DFT results

WC run on O4 Ti1 Zr1 (space group C2/m, No. 12), (100) face, 12.1 Å thick layer finished: ionization potential (IP) = 7.4 eV
PBE+D4 run on B1 Ga1 P2 (space group P3m1, No. 156), (11-20) face, 5.2 Å thick layer finished: EA = 5.3 eV
PBEsol run on Al2PAs (space group R3m), (11-20) surface, 5.9 Å film finished: ionization potential (IP) = 5.5 eV
PBEsol run on ZnGa2S4 (space group I-42m), (101) surface, 4.7 Å film finished: EA = 4.3 eV